Formula  Symmetry  Functional  Magnetic moment [μB/atom]
monoclinic yttrium iridium oxide YIrO₄  P2₁/c  r²SCAN  0.00